At the HSE level, chalcopyrite Ga0.5Al0.5As shows a computed direct band gap of 2.02 eV.

At the HSE level, BaI2 in Pmn21 shows a computed direct band gap of 4.60 eV.

At the HSE level, NbO6SbTi in P21/c shows a computed direct band gap of 3.04 eV.

According to HSE, B2CLiN in Pbcm has a computed direct band gap of 2.59 eV.

According to r²SCAN, BaO6P2 in Pna21 has a computed direct band gap of 6.22 eV.

At the HSE level, BrCs4N9 in Im-3 shows a computed direct band gap of 5.26 eV.

At the r²SCAN level, AlCa3Sb3 in Pnma shows a computed direct band gap of 0.63 eV. When it is measured, the band gap is 0.65 eV.

At the HSE level, ClRe3Se4 in P-1 shows a computed direct band gap of 1.91 eV.